Simulation summary

| compound | symmetry | case | theory | remark | result |
|---|---|---|---|---|---|
| A-La$_2$O$_3$ | - | nearest-neighbor F$_{\mathrm{O}}$–Hf$_{\mathrm{La}}$ pair, in its lowest form at each charge | HSE06 | the supercell may bias an open shell's anisotropy; unreliable, as a carrier is only weakly bound; not checked against measurements | biaxial strain coefficient of the formation energy ((001) plane, tensile strain positive) in charge state +1, Fermi energy at the valence-band maximum 40 meV/%; dE_f/dε for uniaxial stress ∥ [100] (ε > 0 in tension, q = +1, E$_F$ = E$_{VBM}$, min. over orientations) -47 meV/%; max. dE_f/dε over orientations (uniaxial stress ∥ [100], tensile ε > 0, q = +1, E$_F$ = E$_{VBM}$) 42 meV/% |
| rutile SnO$_2$ | P4$_2$/mnm | nearest-neighbor Sb$_{\mathrm{Sn}}$–Zn$_{\mathrm{Sn}}$ pair, in its lowest form at each charge | DD-r2SCAN | the supercell may bias an open shell's anisotropy; not checked against measurements | biaxial strain coefficient of the formation energy ((001) plane, tensile strain positive) in charge state +1, Fermi energy at the valence-band maximum 7 meV/%; dE_f/dε for uniaxial stress ∥ [100] (ε > 0 in tension, q = +1, E$_F$ = E$_{VBM}$, min. over orientations) -3 meV/%; max. dE_f/dε over orientations (uniaxial stress ∥ [100], tensile ε > 0, q = +1, E$_F$ = E$_{VBM}$) 6 meV/% |
| α-Al2O3 | R-3c | La on Al's site next to La on Al's site, in its lowest form at each charge | DD-r2SCAN | the supercell may bias an open shell's anisotropy; not checked against measurements | biaxial strain coefficient of the formation energy ((001) plane, tensile strain positive) in charge state -1, Fermi energy at the valence-band maximum -1400 meV/%; dE_f/dε for uniaxial stress ∥ [100] (ε > 0 in tension, q = -1, E$_F$ = E$_{VBM}$, min. over orientations) -550 meV/%; max. dE_f/dε over orientations (uniaxial stress ∥ [100], tensile ε > 0, q = -1, E$_F$ = E$_{VBM}$) -451 meV/% |
| B1 MgO | - | nearest-neighbor Sc$_{\mathrm{Mg}}$–V$_{\mathrm{O}}$ pair, in its lowest form at each charge | r2SCAN | the pair may not be bound; the supercell may bias an open shell's anisotropy; not checked against measurements | lowest (most negative or least positive) strain derivative of the formation energy among defect orientations, (001) biaxial tension, charge state +2, Fermi level at the valence band maximum -133 meV/%; largest (most positive) strain derivative of the formation energy among defect orientations, (001) biaxial tension, charge state +2, Fermi level at the valence band maximum -122 meV/%; dE_f/dε for uniaxial stress ∥ [110] (ε > 0 in tension, q = +2, E$_F$ = E$_{VBM}$, min. over orientations) -63 meV/%; max. dE_f/dε over orientations (uniaxial stress ∥ [110], tensile ε > 0, q = +2, E$_F$ = E$_{VBM}$) -58 meV/% |
| alpha-quartz SiO2 | P3221 | Ge on Si's site next to a vacancy of Si, in its lowest form at each charge | HSE06 | depends on the cell's size; the supercell may bias an open shell's anisotropy; not checked against measurements | biaxial strain coefficient of the formation energy ((001) plane, tensile strain positive) in charge state -1, Fermi energy at the valence-band maximum 240 meV/%; dE_f/dε for uniaxial stress ∥ [100] (ε > 0 in tension, q = -1, E$_F$ = E$_{VBM}$, min. over orientations) -33 meV/%; max. dE_f/dε over orientations (uniaxial stress ∥ [100], tensile ε > 0, q = -1, E$_F$ = E$_{VBM}$) 322 meV/% |
| rhombohedral LaAlO$_3$ | R-3c | Mn$_{\mathrm{Al}}$ center, in its lowest form at each charge | HSE06 | rough, as the host's stress is far from linear; the supercell may bias an open shell's anisotropy; not checked against measurements | biaxial strain coefficient of the formation energy ((001) plane, tensile strain positive) in charge state -1, Fermi energy at the valence-band maximum -288 meV/%; ∂E$_{form}$/∂ε for [100] uniaxial loading with free lateral relaxation, tensile strain positive, charge -1, Fermi energy at the VBM -63 meV/% |
| HfZrO$_4$ | Pc | nearest-neighbor C$_{\mathrm{O}}$–Sr$_{\mathrm{Hf}}$ pair, an ordered alloy, in its lowest form at each charge | DD-r2SCAN | the supercell may bias an open shell's anisotropy; not checked against measurements | biaxial strain coefficient of the formation energy ((001) plane, tensile strain positive) in charge state -1, Fermi energy at the valence-band maximum -247 meV/%; ∂E$_{form}$/∂ε for [100] uniaxial loading with free lateral relaxation, tensile strain positive, charge -1, Fermi energy at the VBM -82 meV/% |
| cubic Y$_2$O$_3$ | Ia-3 | nearest-neighbor Ge$_{\mathrm{Y}}$–N$_{\mathrm{O}}$ pair, in its lowest form at each charge | r2SCAN | the supercell may bias an open shell's anisotropy; not checked against measurements | lowest (most negative or least positive) strain derivative of the formation energy among defect orientations, (001) biaxial tension, charge state +1, Fermi level at the valence band maximum 53 meV/%; largest (most positive) strain derivative of the formation energy among defect orientations, (001) biaxial tension, charge state +1, Fermi level at the valence band maximum 114 meV/%; dE_f/dε for uniaxial stress ∥ [110] (ε > 0 in tension, q = +1, E$_F$ = E$_{VBM}$, min. over orientations) 3 meV/%; max. dE_f/dε over orientations (uniaxial stress ∥ [110], tensile ε > 0, q = +1, E$_F$ = E$_{VBM}$) 65 meV/% |